{"formula": "Pd4Ag3Sb", "sg": "I4/mmm, No. 139", "xc": "DFT-r2SCAN", "reflectivity at 450 nm [%]": 54, "reflectivity at 550 nm [%]": 56, "reflectivity at 633 nm [%]": 60, "reflectivity at 650 nm [%]": 60}
{"formula": "Sr2NiPt4Ga3", "sg": "P-4m2", "xc": "DFT-r2SCAN", "free-carrier plasma frequency [eV]": 3.20, "r.m.s. Fermi speed [×10⁵ m/s]": 3.97, "ρ0 × λ [×10⁻¹⁶ Ω m²]": 21.4, "ωp,min [eV]": 2.72, "largest principal plasma frequency [eV]": 3.42, "best-axis ρλ [×10⁻¹⁶ Ω m²]": 18.7}
{"formula": "bismuth monosulfide (BiS)", "sg": "P-3m1, No. 164", "xc": "DFT-HSE06", "calculated energy gap [eV]": 0.0}
{"formula": "Sr2CoO4", "sg": "I4/mmm, No. 139", "xc": "r2SCAN+U", "Bader partial charge averaged over Sr sites [e]": 1.60, "Bader partial charge averaged over Co sites [e]": 1.75, "Bader partial charge averaged over O sites [e]": -1.24}